Simulation summary

AM05 gives hexagonal CuPt2 [P63/mmc] a computed electronic band gap of 0.00 eV. DFT-LDA predicts that hexagonal SiSn [P-6m2] ((0001) in-plane biaxial strain of -0.8%) (remark: doubtful: the gap is so narrow that the bands may be crossed or inverted) has a computed electronic band gap of 0.11 eV.